| formula | theory | result |
|---|---|---|
| cubic LaNi<sub>2</sub>(111) with a bct In(101) overlayer | r2SCAN+rVV10 | ideal work of separation (W<sub>sep</sub>) 2.22 J/m²; shortest distance across the interface 2.55 angstrom; contact potential V<sub>c</sub> 0.725 eV |
| C2/c BiO2(100) on P31c Si3N4(10-10) | r2SCAN+rVV10 | ideal work of separation (W<sub>sep</sub>) 1.84 J/m²; shortest distance across the interface 1.61 angstrom; interface dipole -1.55 eV |